{"formula": "Ta2NbGe6(001)", "sg": "C222", "case": "6.8 Å thick film", "xc": "r2SCAN", "remark": "doubtful: it includes the strain energy of another functional's geometry", "specific surface energy [J m-2]": 2.0}
{"formula": "wurtzite MgSe", "sg": "P63mc", "case": "(10-10) surface, 7.3 Å film", "xc": "PBEsol", "specific surface energy [J m-2]": 0.5}
{"formula": "La4N2S3(100)", "sg": "Pnnm", "case": "13.6 Å thick film", "xc": "PBE", "remark": "doubtful: the cells may differ in a second way, such as a distortion that only some of them made, so their differences needn't come from the stated change", "specific surface energy [J m-2]": 1.0}
{"formula": "TiS (titanium monosulfide)", "sg": "P63/mmc", "case": "(10-10) slab, 11.3 Å thick film", "xc": "r2SCAN", "specific surface energy [J m-2]": 1.1}
{"formula": "InN (indium nitride)", "case": "(11-20) slab, 5.4 Å thick film", "xc": "PBEsol", "remark": "doubtful: it includes the strain energy of another functional's geometry", "specific surface energy [J m-2]": 1.5}
{"formula": "MgHf2N3I", "sg": "P4/mmm", "case": "(110) surface, 11.2 Å film", "xc": "MACE-MPA-0 (machine-learned potential)", "specific surface energy [J m-2]": 0.5}
{"formula": "half-Heusler NiMnSb(110)", "sg": "F-43m", "case": "8.2 Å thick film", "xc": "LDA", "remark": "doubtful: it includes the strain energy of another functional's geometry", "specific surface energy [J m-2]": 1.7}
{"formula": "CoFe(11-20)", "sg": "P-6m2", "case": "6.2 Å thick film", "xc": "PBE", "remark": "doubtful", "specific surface energy [J m-2]": 3.3}